First-principles data

crystal  space group  functional  remark  mixing energy relative to CdS and ZnS in the P63mc structure [meV per atom]
ordered Zn0.5Cd0.5S  Pmc2_1  Stillinger-Weber (force field)  -  13.35
ordered Zn0.75Cd0.25S  P6_3mc  BLYP  doubtful: it includes the strain energy of another functional's geometry  11.54